compound  system  functional  remark  result
silicon at the coincidence-lattice interface of rhodium (111) with the titanium-terminated (111) face of TiN  solute replacing the most compressed Rh atom, one per 1.00 nm², 16:13 surface-cell coincidence, 13.9° rotation, strain on TiN -0.4% and -0.4%  r²SCAN  not checked against measurements; an idealized interface, with no sites tried inside the TiN  segregation energy relative to a substitutional site in bulk Rh (negative = favorable segregation) 0.08 eV
Ta at the Rh(111)/α-quartz SiO2(0001) coincidence interface with O-terminated SiO2  substituting on the most open Rh site, one solute atom per 0.81 nm², matched at 13:4 surface cells, rotated by 13.9°, SiO2 strained by -1.5% and -1.5%  r²SCAN  not checked against measurements; an idealized interface, with no sites tried inside the SiO2  segregation energy relative to a substitutional site in bulk Rh (negative = favorable segregation) -0.40 eV
Cu solute at the Σ9(114)[1-10] STGB in fcc Rh  solute concentration at the boundary of 1 atom/1.23 nm²  r²SCAN  this method missed its lab check  min E_seg vs. substitutional solute in bulk Rh (E_seg < 0: segregation favored) -0.25 eV
Zn at the coincidence interface of Rh(111) with β-Si3N4(0001)  one solute atom per 1.56 nm², matched at 25:3 surface cells, rotated by 30°, Si3N4 strained by 2% and 2%  GGA-PBEsol  not checked against measurements; an idealized interface, with no sites tried inside the Si3N4  min E_seg vs. substitutional solute in bulk Rh (E_seg < 0: segregation favored) -0.57 eV